| Compound | Symmetry | System | Method | Remark | Result |
|---|---|---|---|---|---|
| tetragonal Ca4SnP | #123 | Ca_Sn^{0} center, 24-atom cell, from the pure elements | r²SCAN-L | doubtful: it includes the strain energy of another functional's geometry | formation energy 5.44 eV |
| KAgO2 | Cmcm | - | r²SCAN | - | shear modulus (Hill average) 16.47 GPa; Young's modulus (Hill average) 42.85 GPa; Poisson's ratio (Hill average) 0.301; longitudinal speed of sound in a polycrystal 3.809 km/s; transverse speed of sound in a polycrystal 2.033 km/s; elastic Debye temperature 255.0 K |
| LaCoN3 | P-1 | - | r²SCAN | - | volume 15.4 Å³/atom |
| orthorhombic RbAu2PSe4 | #23 | (010) surface, 12.0 Å film | GAM | doubtful: it includes the strain energy of another functional's geometry | surface energy 0.09 J/m2 |